DFT results

[optB86b-vdW on r2SCAN geometries] ZrC [Fm-3m, cubic], solute Nb atoms, Δμi ≤ 0 and vacancy E_f ≥ 0 as the only bounds on the rich limits, no limits from other compounds (remark: not checked against measurements): equilibrium Ea for interstitial diffusion from the ground-state site, Zr-rich = 10.17 eV, equilibrium Ea for interstitial diffusion from the ground-state site, C-rich = 11.36 eV